Computed values

Crystal, System, Functional, Remark, "O 1s BE (vs. E_vac of the adsorbate-free surface, one-point calibration to experiment) [eV]", Binding energy offset of the oxygen 1s photoemission peak from the substrate's own peak [eV]
"trimethylsilylated α-cristobalite SiO2(101) (2.4 OSiMe3/nm², 2.4 OH/nm²)", "O atom (in C5H5F3O2; bonded to C, and to Si of the surface; accepting an H bond from O) of reacted trifluoroacetylacetone (enol) (turned into C6H8F3O2 (with CH3 from the slab, on Si)), adsorbed at an areal density of 0.61/nm²", PBEsol ΔSCF on r²SCAN+rVV10 geometries, "its lab check passed, but had no case like this; one of several forms of this termination; other products may be lower", 537.06, -0.16